Task: estimate the r2SCAN result for Co₃NiAg₂Al₆ (I4mm, no. 107).
Answer: bulk modulus 142 GPa

Q: What does PET-OMat-S+D3(BJ) (machine-learned potential) give for W₂Mo₃S₉Se (Cm, no. 8)?
A: The bulk modulus is 58 GPa.

Q: What does PET-MAD-S 1.6 (machine-learned potential) give for Na₅H₄F (C2/m, no. 12)?
A: The bulk modulus is 25 GPa.

Task: estimate the MACE-MPA-0 (machine-learned potential) result for Cu₄Zn₂SiGeS₈ (Amm2, no. 38).
Answer: bulk modulus 76 GPa

Task: estimate the PBEsol result for Y₂C₃N₆ (C2/m, no. 12).
Answer: bulk modulus 109 GPa

Task: estimate the r2SCAN result for TaRhNi₂ (P4/mmm, no. 123).
Answer: bulk modulus 255 GPa

Q: What does PET-OMAD-S (machine-learned potential) give for Ta₅Pd (P4/mmm, no. 123)?
A: The bulk modulus is 191 GPa.

Task: estimate the PET-OMAD-S (machine-learned potential) result for AgCuZnGeTe₄ (I4̄, no. 82).
Answer: bulk modulus 50 GPa

Q: What does PET-OMat-S (machine-learned potential) give for BaFe₂H₆ (P6/mmm, no. 191)?
A: The bulk modulus is 48 GPa.

Q: What does PBEsol give for Co2Al3Si (Fd-3m)?
A: The bulk modulus is 162 GPa.

Q: What does PBEsol give for MoPt₃Ni₃ (P6₃/m, no. 176)?
A: The bulk modulus is 266 GPa.

Task: estimate the MACE-MPA-0 (machine-learned potential) result for Ga4AlP3As2 (R3m).
Answer: bulk modulus 80 GPa

Q: What does PBEsol give for Co₂PtAl₃ (P4/mmm, no. 123)?
A: The bulk modulus is 198 GPa.

Task: estimate the HSE12 result for LaYMg6 (P4/mmm).
Answer: bulk modulus 40 GPa

Task: estimate the PBEsol result for K₂NaGaI₄ (P2/m, no. 10).
Answer: bulk modulus 15 GPa

Task: estimate the PBEsol result for B19 TiAu (Pmma).
Answer: bulk modulus 151 GPa

Task: estimate the PBEsol result for RbCuTe3 (C2/c).
Answer: bulk modulus 27 GPa

Task: estimate the PBEsol result for Fr₃CsH₄O₄ (P1, no. 1).
Answer: bulk modulus 23 GPa

Task: estimate the PET-OMAD-S+D3(BJ) (machine-learned potential) result for InAl3Ga2Te3Se3 (Cm).
Answer: bulk modulus 31 GPa

Task: estimate the HSE06 result for MgBePo2 (P-4m2).
Answer: bulk modulus 40 GPa

Q: What does PBEsol give for Ti₃TaCu₂ (P4/mmm, no. 123)?
A: The bulk modulus is 145 GPa.

Task: estimate the PET-OMAD-S (machine-learned potential) result for ordered W₀.₅Mo₀.₅Ge (P6̄m2, no. 187).
Answer: bulk modulus 197 GPa

Task: estimate the PBEsol result for Bi₂SeO₆ (Ccce, no. 68).
Answer: bulk modulus 114 GPa

Q: What does SevenNet-0 (machine-learned potential) give for Nb₅Mo₃ (P4/mmm, no. 123)?
A: The bulk modulus is 216 GPa.